With DFT (PBEsol), we obtain for TiWGe2Si2 (F222, orthorhombic) a softest optical mode frequency at q = 0 (negative if unstable) of 113.6 cm⁻¹.
Calculations on MnFeTe2 (P-3m1, trigonal) with DFT (PBEsol) yield a softest optical mode frequency at q = 0 (negative if unstable) of 137.7 cm⁻¹.
Calculations on Sn2GeSe6 (C2/m, monoclinic) with SevenNet-0+D3(BJ) (machine-learned potential) yield a softest optical mode frequency at q = 0 (negative if unstable) of 36.30 cm⁻¹.
Calculations on InGaNAs (P3m1, trigonal) with DFT (PBEsol) yield a softest optical mode frequency at q = 0 (negative if unstable) of 67.28 cm⁻¹.
With DFT (PBEsol), we obtain for AgCuIn4 (I422, tetragonal) a softest optical mode frequency at q = 0 (negative if unstable) of 62.65 cm⁻¹.
Calculations on YScN2 (P4/mmm, tetragonal) with SevenNet-l3i5 (machine-learned potential) yield a softest optical mode frequency at q = 0 (negative if unstable) of 142.1 cm⁻¹.
Calculations on TiNbCu2 (P2/m, monoclinic) with SevenNet-l3i5 (machine-learned potential) yield a softest optical mode frequency at q = 0 (negative if unstable) of 53.69 cm⁻¹.
Calculations on In2GaSb3 (P3m1) with PET-OMat-S (machine-learned potential) yield a softest optical mode frequency at q = 0 (negative if unstable) of 25.06 cm⁻¹.
With SevenNet-0 (machine-learned potential), we obtain for ScHf2C3 (P-3m1, trigonal) a softest optical mode frequency at q = 0 (negative if unstable) of 101.7 cm⁻¹.
With DFT (PBEsol), we obtain for Co2Cu (P-3m1, trigonal) a softest optical mode frequency at q = 0 (negative if unstable) of 105.7 cm⁻¹.
Calculations on Ru2SnSeS2 (Pc) with PET-MAD-S 1.6 (machine-learned potential) yield a softest optical mode frequency at q = 0 (negative if unstable) of 107.4 cm⁻¹.
With DFT (PBEsol), we obtain for Ga3Al2P3As2 (Imm2, orthorhombic) a softest optical mode frequency at q = 0 (negative if unstable) of 61.19 cm⁻¹.